DFT results

| compound | symmetry | system | functional | remark | result | measured |
|---|---|---|---|---|---|---|
| monoclinic TaWPt<sub>2</sub>Te<sub>8</sub> | No. 10 | - | PET-MAD-S 1.6 (machine-learned potential) | - | modulus of rigidity (Hill average) 12.78 GPa; Hill-averaged Young's modulus 34.57 GPa; VRH Poisson's ratio 0.352; polycrystalline longitudinal sound velocity 2.502 km s⁻¹; shear sound speed (polycrystalline) 1.195 km s⁻¹; elastic Debye temperature θ<sub>D</sub> 132.6 K | - |
| tetragonal GeZnO<sub>2</sub> | No. 115 | on the lattice of CdZnO2 | revTPSS | doubtful | D(E) averaged from about 0.2 eV below to about 0.2 eV above E<sub>F</sub> 0.029 states/eV per atom | - |
| monoclinic ordered W<sub>0.5</sub>Mo<sub>0.5</sub>SSe | No. 6 | - | PBE+D3(BJ) | - | ΔE<sub>f</sub> -0.8 eV atom⁻¹ | - |
| Li3AlAs2Mo2O14 | P-1 | - | r²SCAN | doubtful | directionally averaged hole effective mass (harmonic mean) 2.828 m0 | - |
| Mn3Co3GaSn | P4mm | - | PBEsol | - | magnetic moment per atom 1.3 μ_B/atom | - |
| rock-salt lithium chloride | No. 225 | -1% uniaxial strain along [111] | HSE06 | - | computed minimum vertical band gap 7.624 eV | unstrained LiCl (rock salt, Fm-3m): band gap = 9.4 eV (mostly low-temperature values) |
| cubic ordered GeHf<sub>0.5</sub>Ti<sub>0.5</sub>O<sub>3</sub> | No. 225 | on the lattice of Sn2HfTiO6 | TPSS | doubtful | directionally averaged hole effective mass (harmonic mean) 1.548 m0 | - |
| BaLaMnO4 | Aem2 | - | PBE+U | - | magnetic moment per atom 0.6 μ_B/atom | - |